Ba2MgO6Sb (Fm-3m) by r2SCAN -> lightness in the CIE L*a*b* color space 25, a* (CIELAB colour) -5, yellowness (b*) -11, CIELAB chroma C* 12
AgBr4Te (Cccm) by r2SCAN+rVV10 -> lightness in the CIE L*a*b* color space 70, a* (CIELAB colour) 5, yellowness (b*) 14, CIELAB chroma C* 15
Bi3Se2S2 (C2/m) by r2SCAN+rVV10 -> lightness in the CIE L*a*b* color space 72, a* (CIELAB colour) -3, yellowness (b*) -5, CIELAB chroma C* 6
Ca2Cu3Ga4Pt (P-4m2) by r2SCAN -> lightness in the CIE L*a*b* color space 88, a* (CIELAB colour) -1, yellowness (b*) 7, CIELAB chroma C* 7